DFT results

Task: estimate the r2SCAN result for Sc6P2S [P2_1/c, No. 14].
Answer: bulk modulus 79 GPa

Q: What does r2SCAN give for yttrium molybdenum boride (YMoB3) [P2_1/m, No. 11]?
A: The bulk modulus is 204 GPa.

Q: What does r2SCAN give for YSiO [R-3m, No. 166]?
A: The bulk modulus is 113 GPa.

Task: estimate the r2SCAN result for HoAuIn [P-62m].
Answer: bulk modulus 96 GPa

Task: estimate the r2SCAN result for Y4SbS2 [Cmcm, No. 63].
Answer: bulk modulus 81 GPa

Q: What does r2SCAN give for CsOsC3O3Cl3 [P2_1/c, No. 14]?
A: The bulk modulus is 7 GPa.

Q: What does r2SCAN give for scandium gold telluride (Sc7Au2Te2) [Imm2, No. 44]?
A: The bulk modulus is 79 GPa.

Task: estimate the r2SCAN result for Nb6CP2 [C2/m, No. 12].
Answer: bulk modulus 217 GPa

Task: estimate the r2SCAN result for TiMoSn4 intermetallic [I4/mcm, No. 140].
Answer: bulk modulus 105 GPa

Task: estimate the r2SCAN result for YbAgGa2 [Pnma].
Answer: bulk modulus 76 GPa

Task: estimate the r2SCAN result for palladium copper antimonide (PdCuSb2) [P-3m1, No. 164].
Answer: bulk modulus 98 GPa

Task: estimate the r2SCAN result for Zr8O3N2 [C2/m, No. 12].
Answer: bulk modulus 183 GPa

Q: What does r2SCAN give for BaCu4Sn2 intermetallic [I4/mcm, No. 140]?
A: The bulk modulus is 78 GPa.

Task: estimate the r2SCAN+rVV10 result for Hg2O(NO3) [P2_1/c, No. 14].
Answer: bulk modulus 45 GPa

Q: What does r2SCAN+U give for CaYV2O6 [P21]?
A: The bulk modulus is 187 GPa.

Task: estimate the r2SCAN+rVV10 result for barium bismuth nitride (Ba4Bi2N) [I4/mmm, No. 139].
Answer: bulk modulus 35 GPa